{"compound": "Ca2Cl6Sr", "space_group": "#162", "method": "r²SCAN+rVV10 shifted to the HSE06 gap", "ordinary refractive index at 589 nm": 1.68, "nc(589 nm)": 1.66}
{"compound": "Cl4MgNaRb", "space_group": "#11", "method": "r²SCAN+rVV10 shifted to the HSE06 gap", "refractive index n along [010] at λ = 589 nm": 1.59, "na(589 nm)": 1.60, "refractive index at 589 nm normal to the ab plane": 1.60}
{"compound": "ZrP2Se7", "space_group": "Fddd", "method": "r²SCAN+rVV10 shifted to the HSE06 gap", "na(589 nm)": 3.05, "refractive index n along [010] at λ = 589 nm": 3.15, "nc(589 nm)": 3.35}
{"compound": "CsF6ScSn", "space_group": "#143", "method": "r²SCAN shifted to the HSE06 gap", "ordinary refractive index at 589 nm": 1.60, "nc(589 nm)": 1.55}
{"compound": "Ag2F3", "space_group": "C2/c", "method": "r²SCAN shifted to the HSE06 gap", "refractive index n along [010] at λ = 589 nm": 2.34, "refractive index n for 589 nm light polarised at 23° to the c axis": 2.57, "n(589 nm) at 56° from the a axis": 3.26}
{"compound": "Mg2NpO8Pa", "space_group": "#65", "method": "r²SCAN shifted to the HSE06 gap", "na(589 nm)": 2.25, "refractive index n along [010] at λ = 589 nm": 2.02, "nc(589 nm)": 2.34}
{"compound": "C6H6S6", "space_group": "#14", "method": "r²SCAN+rVV10 shifted to the HSE06 gap", "n(589 nm) at 35° from the a axis": 1.93, "refractive index n for 589 nm light polarised at 48° to the c axis": 2.13, "refractive index n along [010] at λ = 589 nm": 2.32}
{"compound": "Mn2Nb3O12V", "space_group": "#7", "method": "r²SCAN+U shifted to the HSE06 gap", "refractive index n along [010] at λ = 589 nm": 2.49, "refractive index n for 589 nm light polarised at 40° to the c axis": 2.63, "n(589 nm) at 40° from the a axis": 2.72}
{"compound": "NaAlH3", "space_group": "Imm2", "method": "r²SCAN shifted to the HSE06 gap", "na(589 nm)": 1.95, "refractive index n along [010] at λ = 589 nm": 1.86, "nc(589 nm)": 1.81}
{"compound": "Tl2Fe(SO4)2·6H2O", "space_group": "P21/c", "method": "r²SCAN+U shifted to the HSE06 gap", "n(589 nm) at 52° from the a axis": 1.67, "refractive index n along [010] at λ = 589 nm": 1.68, "refractive index n for 589 nm light polarised at 36° to the c axis": 1.68, "experiment": "refractive index = 1.6162 (at 589 nm, greatest principal value)"}
{"compound": "vaterite-type BO3Y", "space_group": "#15", "method": "r²SCAN shifted to the HSE06 gap", "refractive index n along [010] at λ = 589 nm": 1.80, "n(589 nm) at 7° from the a axis": 1.80, "refractive index at 589 nm nearly normal to the ab plane": 1.81}
{"compound": "CeYCl3", "space_group": "C2/m", "method": "r²SCAN+U shifted to the HSE06 gap", "principal refractive index at 589 nm approximately along b*": 1.94, "n(589 nm) at 6° from the a axis": 1.77, "refractive index at 589 nm nearly normal to the ab plane": 2.43}
{"compound": "Cm2O2(CO3)", "space_group": "#63", "method": "r²SCAN shifted to the HSE06 gap", "na(589 nm)": 1.91, "refractive index n along [010] at λ = 589 nm": 1.99, "nc(589 nm)": 1.98}
{"compound": "Al2N2O3SiSr", "space_group": "#19", "method": "r²SCAN shifted to the HSE06 gap", "na(589 nm)": 1.81, "refractive index n along [010] at λ = 589 nm": 1.80, "nc(589 nm)": 1.80}
{"compound": "Ca3PBr3", "space_group": "P21/m", "method": "r²SCAN+rVV10 shifted to the HSE06 gap", "n(589 nm) at 21° from the a axis": 2.14, "refractive index n for 589 nm light polarised at 24° to the c axis": 2.16, "refractive index n along [010] at λ = 589 nm": 2.20}
{"compound": "PbCdOF2", "space_group": "Cmcm", "method": "r²SCAN+rVV10 shifted to the HSE06 gap", "na(589 nm)": 2.05, "refractive index n along [010] at λ = 589 nm": 2.06, "nc(589 nm)": 1.95}